DFT results

When GaAs (gallium monoarsenide) (Cmcm) is calculated with DFT-LDA (remark: doubtful: it includes the strain energy of another functional's geometry), the ΔH_f is 0.0 eV per atom. In experiments on GaAs (F-43m), the formation enthalpy is -17 kcal/mol (298 K). We ran rev-vdW-DF2 on NbPbCaNaO6 (F-43m) (on the lattice of NaSrPbNbO6) and found that its calculated band-gap energy is 2.0 eV. When InAl2As2Sb (Cm) is calculated with GGA-PBEsol (remark: without LO-TO splitting), the highest optical phonon frequency at Γ is 348 cm-1. When HgCd3S3Se (Amm2) is calculated with GGA-PBEsol, the polycrystalline shear wave velocity is 1.697 km/s and the elastic Debye temperature θ_D is 193.2 K.